Computed values

Calculations on SrOsF6 (R-3) with r²SCAN yield a maximum local spin moment of 1.208 Bohr magnetons.
Calculations on CuSnBi (R-3m) (at 1.5 GPa) with HLE17 (remark: doubtful) yield a density of states within about 0.2 eV of the Fermi energy of 0.371 states/eV per atom.
With HSE06, we obtain for Nb2Se3 (P21/m) (+4.5% shear strain between [001] and [010]) a density of states within about 0.2 eV of the Fermi energy of 0.278 states/eV per atom, a strain energy per atom of 6.854 meV atom⁻¹ and a shear component of the stress tensor of 2.367 GPa.
With PBEsol, we obtain for CuIn5S4Se4 (P-42m) a second-order elastic constant C13 of 25.75 GPa, a second-order elastic constant C33 of 46.99 GPa, a second-order elastic constant C44 of 23.84 GPa, a ν_VRH of 0.277, a v_L (polycrystal) of 3.394 km s⁻¹ and a transverse wave speed c_T in a polycrystalline solid of 1.884 km s⁻¹.
Calculations on ScPd2Ga4 (R-3m) (+2% uniaxial strain along [11-20]) with PET-OMAD-S (machine-learned potential) yield a strain energy per atom of 1.891 meV atom⁻¹ and a longitudinal stress in uniaxial tension (+) or compression (−) of 1.907 GPa.
With PBEsol, we obtain for Cr2Co3Ir3 (Fmmm) (remark: doubtful) a total magnetic moment per atom of 0.1 μ_B/atom.
With PBEsol, we obtain for Sc5AgS8 (F-43m) a compression modulus of 78 GPa.
With optB88-vdW, we obtain for CsRbCaFeH6 (P3m1) a calculated E_g^dir of 0.493 eV.
With HSE06+D3, we obtain for GeH8 (I-4m2) (at 1 GPa) (remark: doubtful: two programs disagree under rev-vdW-DF2) a directionally averaged hole effective mass (harmonic mean) of 2.406 m0.
With MACE-MPA-0 (machine-learned potential), we obtain for SrHg2Ga2 (P4/nmm) (remark: without LO-TO splitting) a highest-frequency Γ mode without LO–TO splitting of 141 1/cm.
With MACE-MPA-0 (machine-learned potential), we obtain for Ca2RuCoSn4 (Amm2) (+1% biaxial strain in the (001) plane) an average volume per atom of 22 Å³ per atom.
Calculations on γ-Cu3Sn (Fm-3m) (at 8 GPa) with r²SCAN yield an a-axis lattice constant of 5.976 Å, a ρ of 9.628 g/cm^3, a nearest-neighbor distance averaged over all atoms of 2.588 Å, a shortest bond length from Sn to its first coordination sphere of 2.588 Å, a distance from Sn to its farthest first-shell neighbor of 2.588 Å and a ΔV/V_0 of -5.375 %. In experiments on Cu3Sn (phase not stated) at ambient pressure, the density is 8.9 g/cm³ (298 K). In experiments on Cu3Sn (γ, cF16, Fm-3m) at ambient pressure, a = 6.11 Å.
Calculations on C12H20CoN2O12 (C2/m) (at 1.5 GPa) with HLE16 yield a total magnetic moment per atom of 0.1 μ_B/atom.
Calculations on Li9NSe3 (Pm-3m) with MACE-MPA-0+D3(BJ) (machine-learned potential) yield a compression modulus of 54 GPa.
Calculations on Sr2Bi2O7 (C2/m) with PBEsol yield a ΔE_f of -1.6 eV atom⁻¹.
Calculations on Si2H4O2SSe (Pc) (at 3 GPa) with HSE06+D3 yield an average volume per atom of 13 Å³ per atom.